Simulation summary

transition-state theory on r²SCAN+rVV10 predicts that the reaction [C4H10O3P]* + Ru(tmm)(CO)3 → [C4H10O3P]Ru(tmm)(CO)2* + CO (Ru(tmm)(CO)3 = tricarbonyl(trimethylenemethane)ruthenium) at a full inhibitor layer of butylphosphonic acid (bound by BuPO3H2 + OH* → PC4H10O3* + H2O; 3.4 per nm²), less one molecule per cell, on amorphous SiO2 with 4.1 OH per 100 Å² of surface (at a gas pressure of 10 Pa, in a 1.45 nm² simulation cell) (remark: not checked against measurements; one patch of a glass that a learned potential made; the slab has a lower form; with estimated vibrations) has an Arrhenius activation energy for desorption of the gaseous product at 250 °C of 0.24 eV, a log10 A (s⁻¹) for desorption of the gaseous product at 250 °C of 15.1 and a log10 k_des (k_des in s⁻¹) for the gaseous product at 250 °C of 12.9.